DFT results

| formula | symmetry | system | functional | remark | result |
|---|---|---|---|---|---|
| Ni₂Hf₃Si₃ | Cmcm | - | DFT-PBE | - | magnetic moment per atom 0.0 μ_B/atom |
| ZnMg₂O₃ | P3̄m1 | under biaxial strain of +3% in the (0001) plane, other dimensions fixed | revTPSS | doubtful | hole effective mass mh* harmonically averaged over directions 1.097 m0 |